polar orthorhombic (Pca21) HfO2 with Sc on 3.12% of the cation sites and F on 1.56% of the anion sites, stress-free, one quasi-random Hf31ScO63F cell / DFT (PBEsol) (remark: not checked against measurements) / average high-frequency dielectric constant ε∞: 5.10
tetragonal (P42/nmc) Hf0.5Zr0.5O2 with Mg on 6.25% of the cation sites and compensating vacancies on 3.12% of the O sites, clamped to the polar phase's (001) plane at +2% biaxial strain, in its own lowest orientation, one quasi-random Hf15Zr15Mg2O62 cell / DFT (LDA) (remark: not checked against measurements; the tetragonal cell is distorted, and is tetragonal only on average) / average high-frequency dielectric constant ε∞: 5.14
polar orthorhombic (Pca21) Hf0.5Zr0.5O2 with Ti on 6.25% of the cation sites, stress-free, one quasi-random Hf15Zr15Ti2O64 cell / DFT (LDA) (remark: not checked against measurements) / average high-frequency dielectric constant ε∞: 5.48
monoclinic (P21/c) HfO2 with Er on 6.25% of the cation sites and compensating vacancies on 1.56% of the O sites, stress-free, one quasi-random Hf30Er2O63 cell / DFT (r2SCAN) (remark: not checked against measurements) / average high-frequency dielectric constant ε∞: 4.48
vacancy-compensated Mn-doped HfO2 (monoclinic, P21/c) with 3.12% Mn on cation sites and 1.56% vacancies on O sites, σ = 0, single SQS configuration, Hf31MnO63 / DFT (LDA) (remark: not checked against measurements) / average high-frequency dielectric constant ε∞: 4.99
polar orthorhombic (Pca21) ZrO2 with Y on 3.12% of the cation sites and V on 3.12% of the cation sites, stress-free, one quasi-random Zr30YVO64 cell / DFT (LDA) (remark: not checked against measurements) / average high-frequency dielectric constant ε∞: 5.60
vacancy-compensated Er-doped ZrO2 (monoclinic, P21/c) with 18.8% Er on cation sites and 4.69% vacancies on O sites, σ = 0, single SQS configuration, Zr26Er6O61 / DFT (r2SCAN) (remark: not checked against measurements) / average high-frequency dielectric constant ε∞: 4.60
3.12 cat.% Gd + 3.12 cat.% Ga co-doped tetragonal ZrO2 (P42/nmc) with compensating O vacancies on 1.56% of O sites, σ = 0, single SQS configuration, Zr30GdGaO63 / DFT (r2SCAN) (remark: not checked against measurements) / average high-frequency dielectric constant ε∞: 5.00
tetragonal (P42/nmc) HfO2 with Ce on 6.25% of the cation sites, with the dopants filling adjacent cation planes in turn, normal to the polar phase's b axis, stress-free, Hf30Ce2O64 cell / DFT (PBEsol) (remark: not checked against measurements) / average high-frequency dielectric constant ε∞: 5.36
HfO2, tetragonal, S.G. P42/nmc, pinned to the (011) surface mesh of the polar phase at +3% biaxial strain, own lowest-energy film orientation / DFT (r2SCAN) (remark: not checked against measurements; the tetragonal cell is distorted, and is tetragonal only on average) / average high-frequency dielectric constant ε∞: 4.65
Hf0.5Zr0.5O2, tetragonal, S.G. P42/nmc, 6.25% of cation sites occupied by Ce, in-plane lattice fixed to the polar phase's (111) plane at +1% biaxial strain, most stable orientation of this phase, one Hf15Zr15Ce2O64 special quasirandom structure / DFT (LDA) (remark: not checked against measurements) / average high-frequency dielectric constant ε∞: 5.56
tetragonal (P42/nmc) ZrO2 with Ga on 6.25% of the cation sites and compensating vacancies on 1.56% of the O sites, clamped to the polar phase's (001) plane at -3% biaxial strain, in its own lowest orientation, one quasi-random Zr30Ga2O63 cell / r²SCAN+rVV10 (remark: not checked against measurements) / average high-frequency dielectric constant ε∞: 5.01